[r²SCAN] zinc(II) selenide, Al_Zn–Hᵢ pair, charge state 0, C_3v symmetry: Al–H bond length at the defect (64-site supercell, single k-point) = 1.620 Å, net integrated spin magnetization = 0 μ_B
[rev-vdW-DF2] bare rutile TiO2(110), ordered monolayer of the amine C10H6F17N (R-NH2 → RNH2*, R = 1H,1H,2H,2H-perfluorodecyl), 2.09 molecules per nm², 2 per cell (remark: this kind of calculation missed its lab check; sensitive to the slab's thickness): height of the monolayer's topmost atom above that of the uncoated surface, excluding hydrogen atoms = 8.5 Å